| compound | symmetry | system | functional | remark | result |
|---|---|---|---|---|---|
| KCuTiTe₃ | #63 | wavelength: 633, thickness: 10 | r2SCAN+rVV10 | only rough, in a semimetal | second-highest principal plasma energy divided by the highest 0.75 |
| NaHfS₂ | #166 | - | r2SCAN | - | second-highest principal plasma energy divided by the highest 1; imaginary part of the interband dielectric function averaged over 800–2500 nm 0.2; mean absorption cross section per unit volume of a small sphere in water at wavelengths from 700 to 1350 nm 27.6 μm² per μm³; mean absorption cross section per unit volume of a small sphere in water at wavelengths from 400 to 700 nm 4.4 μm² per μm³ |
| Li₄Au₂InSn | #122 | - | r2SCAN | - | second-highest principal plasma energy divided by the highest 1 |
| KAc₅Te₆S₆ | #25 | - | r2SCAN+rVV10 | - | second-highest principal plasma energy divided by the highest 1 |
| KBa₃Bi₄O₁₂ | #25 | - | r2SCAN | - | second-highest principal plasma energy divided by the highest 0.99; imaginary part of the interband dielectric function averaged over 800–2500 nm 1.0; mean absorption cross section per unit volume of a small sphere in water at wavelengths from 700 to 1350 nm 37.6 μm² per μm³; mean absorption cross section per unit volume of a small sphere in water at wavelengths from 400 to 700 nm 8.0 μm² per μm³ |
| CaIrB | #187 | - | r2SCAN | - | second-highest principal plasma energy divided by the highest 1; CIELAB a* − b* 10 |
| CaPdP | #194 | - | r2SCAN | - | second-highest principal plasma energy divided by the highest 1 |
| Li₂RhSb | #216 | - | r2SCAN | - | second-highest principal plasma energy divided by the highest 1; imaginary part of the interband dielectric function averaged over 800–2500 nm 11.5; mean absorption cross section per unit volume of a small sphere in water at wavelengths from 700 to 1350 nm 8.5 μm² per μm³; mean absorption cross section per unit volume of a small sphere in water at wavelengths from 400 to 700 nm 44.6 μm² per μm³ |
| 1H-CaAlSi | - | - | r2SCAN | - | second-highest principal plasma energy divided by the highest 1; CIELAB a* − b* -8 |
| PdAu₂ | #139 | wavelength: 633, thickness: 10 | r2SCAN | - | second-highest principal plasma energy divided by the highest 0.99; 633 nm reflectivity 62 %; plasmonic quality factor −ε1/ε2 at 633 nm 0.52; CIELAB lightness 81; CIELAB red–green component 1; b* 4 |
| ScTaN₂ | #194 | - | r2SCAN | only rough, in a semimetal | second-highest principal plasma energy divided by the highest 1 |
| Li3Ge | P63/mmc | - | r2SCAN | - | second-highest principal plasma energy divided by the highest 1 |
| SrYS₂ | #166 | - | r2SCAN | - | second-highest principal plasma energy divided by the highest 1; imaginary part of the interband dielectric function averaged over 800–2500 nm 3.6; mean absorption cross section per unit volume of a small sphere in water at wavelengths from 700 to 1350 nm 35.4 μm² per μm³; mean absorption cross section per unit volume of a small sphere in water at wavelengths from 400 to 700 nm 17.7 μm² per μm³ |
| Cs₄CdC₁₆ | #164 | - | r2SCAN | - | second-highest principal plasma energy divided by the highest 1; CIELAB a* − b* 37 |
| Li₂ZnGe₃ | #33 | - | r2SCAN | only rough, in a semimetal | second-highest principal plasma energy divided by the highest 0.80 |
| half-Heusler MgPtSb | F-43m | - | r2SCAN | - | second-highest principal plasma energy divided by the highest 1; CIELAB a* − b* 40 |
| Na2Sb | P-62m | - | r2SCAN | - | second-highest principal plasma energy divided by the highest 0.06 |